Computed values

α-cristobalite SiO2(101) with a surface chlorine density of 4.9 nm⁻², etch step (*O)2SiCl2 + HCl(g) + H2O(g) → (*O)SiCl3 + *OH + H2O(g) (HCl breaking the Si-O back bond, with H2O as the proton's relay; once the site has reacted with 1 HCl), lateral cell size: 1.63 nm²; r²SCAN+rVV10; length of the new Si-Cl bond in the product: 2.03 Å; length of the new O-H bond in the product: 0.96 Å